Simulation summary

Within DFT-r2SCAN, FrAgF5 (C2/m) is found to have a d_min(F–first shell) of 1.908 Å and a longest F–X distance (X = first-shell neighbor) of 2.108 Å.